HSE06@PBE run on diamond cubic Si [Fd-3m], (001) surface, 6.8 Å film, hydrogen-capped finished: theoretical smallest direct gap = 2.387 eV [lab value: bulk Si (diamond, Fd-3m): smallest direct gap 3.4 eV (approximate)]
r2SCAN+D3(BJ) run on GaAl5As3P3 [Pmm2] finished: atomic volume = 21.4 Å³/atom
optB86b-vdW run on WGeSi [I4mm], (100) surface, 6.5 Å film finished: electron work function = 5.02 eV
DFT (PBEsol) run on LaNaO6Zr2 [Imm2] finished: theoretical widest band gap in the vicinity of the Fermi level = 3.774 eV, theoretical energy gap between occupied and unoccupied states = 3.774 eV